Simulation summary

We ran PBE on a TiRuSi(001) slab (space group Pnma, no. 62) (10.9 Å film) and found that its surface energy σ is 2.40 J m-2.

When an ordered Ta0.5Nb0.5Se4(100) slab (space group P422, no. 89) (12.0 Å film) is calculated with LDA (remark: doubtful: it includes the strain energy of another functional's geometry), the surface energy σ is 0.25 J m-2.

Experimentally, Ti (P63/mmc) has a mean surface energy of 1.7 J/m². We ran PET-MAD-S 1.6 (machine-learned potential) on the (0001) surface of Ti (space group P6/mmm) (6.5 Å film) and found that its surface energy σ is 2.22 J m-2.

As measured, the (110) surface of GaP (F-43m) has a surface energy of 1.9 J/m² (zinc-blende, (110) face). When a zinc-blende GaP(110) slab (7.8 Å film) is calculated with PBE, the surface energy σ is 0.74 J m-2.

We ran PBE on a cubic InN(110) slab (7.1 Å film) (remark: doubtful: it includes the strain energy of another functional's geometry) and found that its surface energy σ is 1.28 J m-2.

We ran r2SCAN on an Au2O3(010) slab (space group Fdd2, no. 43) (6.4 Å film) and found that its surface energy σ is 1.41 J m-2.

When the (11-20) surface of LiInAsCl (space group R3m) (4.2 Å film) is calculated with PBEsol, the surface energy σ is 0.38 J m-2.

We ran PBE on a MgS2(11-20) slab (space group R-3m, no. 166) (21.9 Å film) and found that its surface energy σ is 0.56 J m-2.